Computed values

DFT (r2SCAN) run on calcium copper gallium phosphide Ca2CuGa3P4 in R3m, no. 160 finished: theoretical least direct gap = 0.77 eV
hybrid DFT (HSE06) run on Al2AsP in P3m1, no. 156 finished: theoretical least direct gap = 2.73 eV, theoretical band gap with spin-orbit coupling = 2.31 eV
hybrid DFT (HSE06) run on rubidium zinc tin telluride Rb2ZnSnTe4 in I-42m, no. 121 finished: theoretical least direct gap = 1.80 eV, theoretical band gap with spin-orbit coupling = 1.19 eV
hybrid DFT (HSE06) run on Sr2Ca2GeTe2 in Fdd2, no. 43 finished: theoretical least direct gap = 1.74 eV, theoretical band gap with spin-orbit coupling = 1.46 eV
hybrid DFT (HSE06) run on Be7C2N2 in Fd-3m, no. 227 finished: theoretical least direct gap = 2.30 eV
hybrid DFT (HSE06) run on LiAl7O2N6 in P-3m1, no. 164 finished: theoretical least direct gap = 2.86 eV
hybrid DFT (HSE06) run on GdBeBO4 in P1 finished: theoretical least direct gap = 6.98 eV
hybrid DFT (HSE06) run on In6Al6SbAs11 in P222_1, no. 17 finished: theoretical least direct gap = 1.36 eV, theoretical band gap with spin-orbit coupling = 1.21 eV
hybrid DFT (HSE06) run on bismuth magnesium niobium oxide BiMgNbO6 in P-42_1m, no. 113 finished: theoretical least direct gap = 1.82 eV, theoretical band gap with spin-orbit coupling = 1.86 eV
hybrid DFT (HSE06) run on Ge3Te2Se in P-3m1, no. 164 finished: theoretical least direct gap = 0.42 eV
hybrid DFT (HSE06) run on K2CuZnAlTe4 in I222, no. 23 finished: theoretical least direct gap = 2.58 eV
DFT (r2SCAN) run on TaCN3 in R-3c, no. 167 finished: theoretical least direct gap = 0.70 eV
hybrid DFT (HSE06) run on samarium erbium sulfide SmEr3S6 in P2_1/m, no. 11 (remark: 4f levels left out) finished: theoretical least direct gap = 1.83 eV
hybrid DFT (HSE06) run on P2Te3 in P2_1/c, no. 14 finished: theoretical least direct gap = 1.65 eV, theoretical band gap with spin-orbit coupling = 1.46 eV
HSE06+D3 run on aluminum telluride AlTe in R-3m, no. 166 finished: theoretical least direct gap = 2.35 eV, theoretical band gap with spin-orbit coupling = 1.19 eV, density = 4.35 g/cm³, energy above competing phases = 19 meV/atom
hybrid DFT (HSE06) run on Ag2HgSiSe4 in I-4 finished: theoretical least direct gap = 1.41 eV, theoretical band gap with spin-orbit coupling = 1.32 eV